[harmonic transition-state theory on rev-vdW-DF2] the reaction Ru(dmpd)2* + O* → Ru(CH3C(CH)CHC(CH2)CH3)(dmpd)* + OH* on Ru(0001), dmpd: 2,4-dimethylpentadienyl (remark: this method missed its lab check on barriers; a lower path, on which other bonds change too, may exist; the barrier may be far too high, as the path may not begin at the reactant's lowest pose): common logarithm of the rate constant of the forward reaction in s⁻¹ per site, at 200 °C and unit coverages = -1.6, common logarithm of the rate constant of the forward reaction in s⁻¹ per site, at 300 °C and unit coverages = 1.0, common logarithm of the rate constant of the forward reaction in s⁻¹ per site, at 400 °C and unit coverages = 2.8
[harmonic transition-state theory on optB88-vdW//rev-vdW-DF2] the reaction MoH2Cp2* + H* → MoH2(Cp)* + CpH* on Mo(321) (remark: the same calculation in rev-vdW-DF2 missed its lab check on barriers; an adsorbate's ring lies on the surface, and has nearly left its metal; only an estimate, as no saddle converged): common logarithm of the rate constant of the forward reaction in s⁻¹ per site, at 200 °C and unit coverages = -5.8, common logarithm of the rate constant of the forward reaction in s⁻¹ per site, at 300 °C and unit coverages = -2.6, common logarithm of the rate constant of the forward reaction in s⁻¹ per site, at 400 °C and unit coverages = -0.4
[harmonic transition-state theory on r²SCAN+rVV10//rev-vdW-DF2] reaction MoI* → Mo* + I* on Mo/Si-terminated tetragonal MoSi2(110) (remark: the same calculation in rev-vdW-DF2 missed its lab check on barriers): decadic logarithm of the forward rate coefficient in s⁻¹ at 200 °C = 3.6, decadic logarithm of the forward rate coefficient in s⁻¹ at 300 °C = 5.2, decadic logarithm of the forward rate coefficient in s⁻¹ at 400 °C = 6.3, log10(k_rev/s⁻¹) at 300 °C, per site at unit coverages = 11.4
[harmonic transition-state theory on RPBE//rev-vdW-DF2] ALD surface step H2O* + Cl* → HCl* + OH* on Rh(211) with 5.6 nm⁻² of preadsorbed Cl, 1.07 nm² of surface per periodic cell: common logarithm of the rate constant of the forward reaction in s⁻¹ per site, at 200 °C and unit coverages = -2.4, common logarithm of the rate constant of the forward reaction in s⁻¹ per site, at 300 °C and unit coverages = 0.2, common logarithm of the rate constant of the forward reaction in s⁻¹ per site, at 400 °C and unit coverages = 2.0, log10(k_rev/s⁻¹) at 300 °C, per site at unit coverages = 7.2
[harmonic transition-state theory on optB88-vdW//rev-vdW-DF2] dissociation step *CHCHCO → *C2H2 + *CO on the (100) facet of Ir (remark: the same calculation in rev-vdW-DF2 missed its lab check on barriers): decadic logarithm of the forward rate coefficient in s⁻¹ at 200 °C = 12.1, decadic logarithm of the forward rate coefficient in s⁻¹ at 300 °C = 12.3, decadic logarithm of the forward rate coefficient in s⁻¹ at 400 °C = 12.3, log10(k_rev/s⁻¹) at 300 °C, per site at unit coverages = -1.9
[harmonic transition-state theory on rev-vdW-DF2] Ru(C6H6)* dissociation to Ru* + C6H6* over Al/Ru-terminated RuAl(110) (remark: this method missed its lab check on barriers): decadic logarithm of the forward rate coefficient in s⁻¹ at 200 °C = 1.5, decadic logarithm of the forward rate coefficient in s⁻¹ at 300 °C = 3.3, decadic logarithm of the forward rate coefficient in s⁻¹ at 400 °C = 4.5, log10(k_rev/s⁻¹) at 300 °C, per site at unit coverages = 8.6
[harmonic transition-state theory on RPBE//rev-vdW-DF2] CoSi2(110), Co/Si-terminated: C2H4* → 2 CH2*: decadic logarithm of the forward rate coefficient in s⁻¹ at 200 °C = -1.5, decadic logarithm of the forward rate coefficient in s⁻¹ at 300 °C = 1.1, decadic logarithm of the forward rate coefficient in s⁻¹ at 400 °C = 2.9, log10(k_rev/s⁻¹) at 300 °C, per site at unit coverages = 0.0, log₁₀ of the surface reaction probability per collision from the gas phase at 300 °C = -9.0
[harmonic transition-state theory on rev-vdW-DF2] Al(CH3)2Cl* → Al(CH3)Cl* + CH3* over NiAl(110) terminated by Al and Ni, iPr-amd precoverage 1.2 nm⁻², 1.64 nm² cell, iPr-amd: N,N'-diisopropylacetamidinate (remark: this method missed its lab check on clean surfaces' barriers; the barrier may be too high, as the path starts above the reactants' lowest state; the saddle has no imaginary mode on a rigid slab; may be too fast, as any rise to the separated fragments isn't counted): decadic logarithm of the forward rate coefficient in s⁻¹ at 200 °C = 8.3, decadic logarithm of the forward rate coefficient in s⁻¹ at 300 °C = 9.1, decadic logarithm of the forward rate coefficient in s⁻¹ at 400 °C = 9.6, log10(reaction probability per collision from the gas) at 300 °C, site blocking by the layer ignored = -1.4
[harmonic transition-state theory on rev-vdW-DF2] reaction EtCpH* → (EtCp)* + H* on Ni/Si-terminated NiSi(111) precovered with 1.9 (EtCp) per nm², 1.54 nm² cell, EtCpH: 1-ethylcyclopentadiene (remark: this method missed its lab check on clean surfaces' barriers): decadic logarithm of the forward rate coefficient in s⁻¹ at 200 °C = 9.2, decadic logarithm of the forward rate coefficient in s⁻¹ at 300 °C = 10.0, decadic logarithm of the forward rate coefficient in s⁻¹ at 400 °C = 10.6, log10(k_rev/s⁻¹) at 300 °C, per site at unit coverages = 3.0
[harmonic transition-state theory on optB88-vdW//rev-vdW-DF2] reaction Cu(hfac)(vtms)* → Cu(CF3C(O)CC(CF3)O)(vtms)* + H* on Al-terminated θ-CuAl2(001) precovered with 15.9 Al per nm², 1.83 nm² cell, hfac: hexafluoroacetylacetonate, vtms: vinyltrimethylsilane, SiC5H12 (remark: the same calculation in rev-vdW-DF2 missed its lab check on clean surfaces' barriers; the surface itself rearranges; a bond is so stretched that an adsorbate may be little more than its pieces; an adsorbed state may be short-lived; it may split as it lands; the barrier may be far too high, as the path may not begin at the reactant's lowest pose; may be too fast, as any rise to the separated fragments isn't counted): decadic logarithm of the forward rate coefficient in s⁻¹ at 200 °C = -11.3, decadic logarithm of the forward rate coefficient in s⁻¹ at 300 °C = -6.9, decadic logarithm of the forward rate coefficient in s⁻¹ at 400 °C = -3.8
[harmonic transition-state theory on RPBE//rev-vdW-DF2] the reaction CH3CH* → CH2CH* + H* on Al-terminated Ni2Al3(10-11): decadic logarithm of the forward rate coefficient in s⁻¹ at 200 °C = 1.6, decadic logarithm of the forward rate coefficient in s⁻¹ at 300 °C = 3.6, decadic logarithm of the forward rate coefficient in s⁻¹ at 400 °C = 5.0, log10(k_rev/s⁻¹) at 300 °C, per site at unit coverages = 6.3
[harmonic transition-state theory on optB88-vdW//rev-vdW-DF2] reaction Hf(NH2)CpCl2* → HfCp(NH)Cl2* + H* on Hf/N-terminated HfN(100) (remark: the same calculation in rev-vdW-DF2 missed its lab check on barriers; the barrier may be too low, as DFT didn't follow the whole path): decadic logarithm of the forward rate coefficient in s⁻¹ at 200 °C = 0.9, decadic logarithm of the forward rate coefficient in s⁻¹ at 300 °C = 3.2, decadic logarithm of the forward rate coefficient in s⁻¹ at 400 °C = 4.7, log10(k_rev/s⁻¹) at 300 °C, per site at unit coverages = -0.5
[harmonic transition-state theory on optB88-vdW//rev-vdW-DF2] the reaction AlFI* → AlF* + I* on Al-terminated D023-ZrAl3(110) (remark: the same calculation in rev-vdW-DF2 missed its lab check on barriers): decadic logarithm of the forward rate coefficient in s⁻¹ at 200 °C = 11.0, decadic logarithm of the forward rate coefficient in s⁻¹ at 300 °C = 11.4, decadic logarithm of the forward rate coefficient in s⁻¹ at 400 °C = 11.6, log10(k_rev/s⁻¹) at 300 °C, per site at unit coverages = 11.7